N on the O site (N_O) in cubic dysprosium(III) oxide was studied in DFT-r2SCAN (remark: 4f moments left out), where its unpaired electrons (charge +4) equals 1 and its local moment on the N atom (charge +4, in its PAW sphere) equals 0.49 μB.